DFT results

ScZn12 on Si(001)
functional: r²SCAN
interfacial energy per unit area (γ_int): 0.93 J/m²

C49-TiSi2 on GaAs(001)
functional: r²SCAN
interfacial energy per unit area (γ_int): 0.45 J/m²

MoNi4 on BAs(001)
functional: r²SCAN
interfacial energy per unit area (γ_int): 0.87 J/m²

film of ErBi on β-Ga2O3(-201)
functional: r²SCAN
interfacial energy per unit area (γ_int): -3.60 J/m²

film of Ti2AlN on ZnO(0001)
functional: r²SCAN
interfacial energy per unit area (γ_int): -4.93 J/m²

film of TiNi on β-Ga2O3(010)
functional: r²SCAN
interfacial energy per unit area (γ_int): -2.17 J/m²

film of MgGa2 on GaN(10-10)
functional: r²SCAN
interfacial energy per unit area (γ_int): 0.95 J/m²

Sc3Si5 on Ge(001)
functional: r²SCAN
interfacial energy per unit area (γ_int): 0.33 J/m²

film of PdGa5 on Si(001)
functional: r²SCAN
interfacial energy per unit area (γ_int): 0.65 J/m²

film of YPb2 on Si(001)
functional: r²SCAN
interfacial energy per unit area (γ_int): 0.29 J/m²

film of Mo2B on ZnO(0001)
functional: r²SCAN
interfacial energy per unit area (γ_int): 1.33 J/m²

film of Ti on CdSe(0001)
functional: r²SCAN
interfacial energy per unit area (γ_int): -0.97 J/m²

YRh5 on β-Ga2O3(-201)
functional: r²SCAN
interfacial energy per unit area (γ_int): -0.21 J/m²

film of MgPd on AlGaN2(0001)
functional: r²SCAN
interfacial energy per unit area (γ_int): 1.50 J/m²

VB2 on Ge(001)
functional: r²SCAN
interfacial energy per unit area (γ_int): 1.86 J/m²

film of Ca on GaP(001)
functional: r²SCAN
interfacial energy per unit area (γ_int): -2.74 J/m²